Computed values

| Crystal | Symmetry | System | Theory | Remark | Result |
|---|---|---|---|---|---|
| tetragonal Rb2TeO2F4 | I4/m | Sr-for-Rb substitution, 1 of 8 replaced | r²SCAN+D3(BJ)-ATM | - | substitution energy E_sub -1.18 eV |
| orthorhombic CaPb2Te3 (calcium lead telluride) | Immm | (010) face, 6.4 Å thick | vdW-DF3-opt1 | - | VBM depth below vacuum 4.72 eV |
| rhombohedral Cs4SSe | R-3m | neutral missing Cs atom (10-fold site), 24-atom host supercell, chemical potentials taken from the elemental phases | SevenNet-l3i5 (machine-learned potential) | - | E_f 1.58 eV |
| ScPo | P63/mmc | (11-20) surface, 4.0 Å film | BEEF-vdW | - | near-Fermi-level density of states (DOS, window half-width ≈ 0.2 eV) 1.062 states/eV per atom |
| rhombohedral Nb2AuC (niobium gold carbide) | R3m | (11-20) face, 7.8 Å thick | PET-OMat-S (machine-learned potential) | - | γ_surf 2.10 J m⁻² |
| cubic intermetallic MgAu2Sn | Fm-3m | (110) face, 4.8 Å thick | r²SCAN+SOC | - | near-Fermi-level density of states (DOS, window half-width ≈ 0.2 eV) 0.339 states/eV per atom |
| monoclinic KAuS3 (potassium gold sulfide) | C2/c | Sr-for-K substitution, 1 of 6 replaced | vdW-DF3-opt1 | doubtful: it includes the strain energy of another functional's geometry | substitution energy E_sub -0.66 eV |
| orthorhombic GdPd2GaSi2 (gadolinium palladium gallium silicide) | Cmmm | - | DFT (PBEsol) | - | ΔH_f -0.74 eV/atom |
| tetragonal TaRu2Ge (tantalum ruthenium germanide) | I4/mmm | - | r²SCAN+SOC | - | atomic volume 14.6 Å³/atom |
| monoclinic In3GaAl4N6P2 | Cm | - | DFT (PBEsol) | - | atomic volume 14.4 Å³/atom |
| La4Cu6ZnCdSn8 | I-42m | - | WC | - | theoretical energy band gap 0.00 eV |
| tetragonal Cs2ThI4Br2 | I4/mmm | - | DFT (PBEsol) | - | electron effective mass 0.91 m0 |